Computed values

Task: estimate the r2SCAN+rVV10 result for the etch step (*Si)(*SiH)2SiH + H2(g) → (*Si)(*SiH)SiH2 + *SiH2 (H2 breaking the Si-Si chain bond) on Si(110) surface with each topmost Si atom bonded to one H atom (1.25 nm² surface cell).
Answer: ZPE correction to the activation energy from the adsorbed state 0.00 eV, ZPE correction to the transition-state energy relative to the separated reactants 0.04 eV, ΔE_ZPE of adsorption into the pre-reaction state 0.03 eV and ΔZPE_rxn (separated reactants → product) 0.16 eV